DFT results

the reaction Al(CH3)2F* → Al(CH3)F* + CH3* on Pt(111) by harmonic transition-state theory on optB88-vdW//rev-vdW-DF2 (remark: the same calculation in rev-vdW-DF2 missed its lab check on barriers; further bonds break past the saddle) => log10 of the reaction probability per gas-surface collision at 300 °C 0.0